Simulation summary

compound & symmetry & case & method & remark & result \\
\hline
4H-SiC & P6$_{3}$mc & B$_{\mathrm{Si}}$-Sc$_{\mathrm{Si}}$, 4H polytype, charge -1, spin 1/2, on the hexagonal site of Si and the quasi-cubic site of Si, about Cs symmetry, nucleus: C with 1 B at 1.82 Å, 3 Si at 1.92 to 1.93 Å and 1 Sc at 2.81 Å, 2.97 Å from the atom with the most spin & r2SCAN on HSE06 geometries & in a test radical the isotropic part was over 25% off the all-electron value & isotropic ¹³C hyperfine coupling a 27.8 MHz; axial ¹³C hyperfine coupling b (A∥ = a + 2b) 5.32 MHz \\
cubic diamond (C) & - & W$_{\mathrm{C}}$, charge 0, spin 1, about Td symmetry, nucleus: C with 4 C at 1.50 to 1.56 Å, 2.59 Å from the atom with the most spin, mean of 12 alike & PBEsol on HSE06 geometries & - & isotropic ¹³C hyperfine coupling a 26.6 MHz; axial ¹³C hyperfine coupling b (A∥ = a + 2b) 1.62 MHz; net spin on the atom (in its Voronoi cell) 0.029 electrons \\